Computed values

compound  space group  system  experiment  theory  remark  resistivity at 300 K [μΩ cm]
Ti4WIn3  P4/mmm  -  -  PBEsol  -  86.1
Y2CuGa3  Cm  -  -  PBEsol  -  59.3
VS  P6̄m2  -  -  r²SCAN  -  16.2
TaTiZn  P4/nmm  -  -  PBEsol  -  27.8
V₄Ta₂CN₂  C2  -  -  r²SCAN  -  32.8
L12 Ni₃Ti  -  -  -  r²SCAN  doubtful: two programs disagree under PBEsol  14.6
SnGaCu  F4̄3m  -  -  PBEsol  -  8.8
HfSc₃Sb₂C₂  P3m1  -  -  PBEsol  doubtful  34.3
LuLaS₂  R3m  -  -  r²SCAN  -  34.8
AgSr₂Si  Amm2  -  -  PBEsol  -  45.2
fluorite-type CoSi2  Fm-3m  -3% uniaxial strain along [111], other dimensions held  unstrained CoSi2 (fluorite, Fm-3m): resistivity = 15 μΩ cm (298 K, approximate)  PBEsol  -  8.6
Ti2C  Cmcm  on the lattice of Ti2O  -  PBEsol  -  22.6